DFT results

A (010) slab of Sn$_{2}$SiS$_{4}$ (P2$_{1}$/c, #14) (S termination above S and S, from the bulk band edges) was studied in HSE06, where its ionization potential equals 6.2 eV.